Calculated properties

cubic Y2O3 (Ia-3), Fe migration by the vacancy mechanism, path: the lowest for long-range travel, on Y's site, paired with a vacancy of Y, charge -3 by r²SCAN (remark: a rival form or path lies close; the supercell may bias an open shell's anisotropy; not checked against measurements) => lowest principal value of the elastic dipole difference, saddle point minus orientation-averaged ground state (positive = expansive) -12.2 eV, middle eigenvalue of ΔP = P_saddle − ⟨P_ground state⟩, with ⟨ ⟩ the average over orientations (positive for lattice expansion) -3.9 eV, max. principal value of the migration dipole tensor, transition state minus orientational average of the ground state (> 0 for expansion) 7.6 eV